Simulation summary

With GGA-PBEsol, we obtain for the polar orthorhombic Pca21 phase of ZrO2 in which aluminum replaces 12.5% of the cations, filling consecutive cation planes normal to c one at a time, and 3.12% of the oxygen atoms are removed for charge balance (stress-free, Zr28Al4O62 cell, uniform polarization reversal with oxygen crossing the cation planes, through Pbcm) (remark: not checked against measurements; the polar phase is strongly distorted) a polarization reversal barrier of 94.5 meV per formula unit, a reaction energy of polarization switching, E_final − E_initial, without dopant rearrangement of -0.1 meV per formula unit and a P_s along c (ΔP/2) of 74.0 μC cm⁻².